First-principles data

Compound, Space group, Method, Eg (r2SCAN+SOC) [eV]
YLuN2, R-3m, r²SCAN+SOC, 0.36